Task: estimate the PBEsol, with HSE06's band energies result for WS₂ (tungsten disulphide) (R3m, no. 160).
Answer: acoustic phonons' share of the electrons' resistance, to the nearest 5% 55 %, momentum relaxation time of electrons 380 fs, electron mobility from full matrix elements, along the best axis 1600 cm²/(V s), size of the Seebeck coefficient with 10¹⁸ electrons per cm³, by that model 430 μV/K, electrons' density-of-states mass on HSE06's bands 0.99 mₑ and acoustic phonons' share of the holes' resistance, to the nearest 5% 80 %